Crystal	Space group	Functional	Result
La2Fe2Ga2C	No. 12	r²SCAN	Vzz(Ga) 7.25 ×10²¹ V/m²; electric field gradient asymmetry η at the gallium nucleus 0.93; size of the Ga NMR quadrupolar coupling CQ 30.0 MHz; highest nuclear quadrupole resonance frequency of gallium 17.0 MHz; Vzz(C) -2.53 ×10²¹ V/m²; electric field gradient asymmetry η at the carbon nucleus 0.21
Ca2FePt4Ge3	No. 115	r²SCAN	Vzz(Ca) 1.12 ×10²¹ V/m²; electric field gradient asymmetry η at the calcium nucleus 0.61; size of the Ca NMR quadrupolar coupling CQ 1.10 MHz; highest nuclear quadrupole resonance frequency of calcium 0.226 MHz; Vzz(Fe) -2.97 ×10²¹ V/m²; electric field gradient asymmetry η at the iron nucleus 0.00